PBEsol run on Sc2Te3 (scandium sesquitelluride) (space group #167) (remark: without LO-TO splitting) finished: highest-frequency Γ mode without LO–TO splitting = 267 cm-1
LDA run on Tl2AsF5 (space group #107) finished: directionally averaged hole effective mass (harmonic mean) = 2.552 m₀
PET-OMAD-S (machine-learned potential) run on Cd6SSe2Te3 (space group #156) (remark: without LO-TO splitting) finished: highest-frequency Γ mode without LO–TO splitting = 266 cm-1
PBEsol run on ZnSiN2 (zinc silicon nitride) (space group #156) (remark: doubtful) finished: relative permittivity ε_r (electronic contribution, averaged over directions) = 5.906, directionally averaged long-wavelength refractive index = 2.430; vs experiment: ZnSiN2 (Pna21): refractive index 2.205 (film, at 676.4 nm, along c, TE max guided mode, assumed to be n_z)
PBEsol run on Na2MgZnAs2 (space group P-4m2) finished: compression modulus = 44 GPa
r2SCAN run on Ta3Pd2 (space group #139) finished: DOS within ~0.4 eV of E_F = 0.691 states/eV per atom
HSE06 run on C49 titanium disilicide, +2% equibiaxial strain in (100), other strain components zero finished: lowest optical phonon frequency at Γ (imaginary shown as negative) = 192.0 cm-1
PBEsol run on Ga2AlP3 (space group #119), biaxial ε_∥ = -0.75%, (001) plane finished: lowest optical phonon frequency at Γ (imaginary shown as negative) = 92.99 cm-1, average lattice thermal conductivity at room temperature = 46.46 W m-1 K-1, 300 K lattice thermal conductivity (LTC) transverse to the c axis = 48.75 W m-1 K-1, average κ_L at room temperature (isotopically pure) = 47.69 W m-1 K-1